{"compound": "a 5-atom Zn cluster on monolayer 1T-SnS2", "system": "lowest form found, unreacted with the surface", "method": "r2SCAN+rVV10", "remark": "this method missed its lab check; rests on an intact structure that is metastable against reacting with the surface", "excess energy per atom relative to the bulk metal [eV]": 0.85, "average binding energy per atom of the supported cluster, free-atom reference (positive = bound) [eV]": 0.83, "E_frag (3 + 2 atoms, fragments adsorbed) [eV]": 0.10}
{"compound": "Al_6 adsorbed on pristine rutile TiO2(110)", "system": "most stable structure located, not reacted with the substrate", "method": "rev-vdW-DF2", "remark": "the same calculation in r2SCAN+rVV10 missed its lab check; a much lower form counts as reacted only by a slightly stretched bond; rests on an intact structure that is metastable against reacting with the surface; depends on the slab's thickness", "excess energy per atom relative to the bulk metal [eV]": -0.21, "average binding energy per atom of the supported cluster, free-atom reference (positive = bound) [eV]": 3.56}
{"compound": "3-atom Nb cluster on CH3-covered Si(111) with full coverage of one CH3 on each top-layer Si atom", "system": "most stable structure located, not reacted with the substrate", "method": "rev-vdW-DF2", "remark": "the same calculation in r2SCAN+rVV10 missed its lab check; rests on an intact structure that is metastable against reacting with the surface", "excess energy per atom relative to the bulk metal [eV]": 3.84}
{"compound": "2-atom Ti cluster on hydroxylated monoclinic HfO2(-111), with 2.3 terminal OH and 2.3 bridging OH per nm²", "system": "lowest-energy structure found, surface reactions included", "method": "DFT-PBEsol", "remark": "the same calculation in r2SCAN+rVV10 missed its lab check; it reacts with the surface, and a lower structure may well be missing", "excess energy per atom relative to the bulk metal [eV]": 1.87, "average binding energy per atom of the supported cluster, free-atom reference (positive = bound) [eV]": 3.95}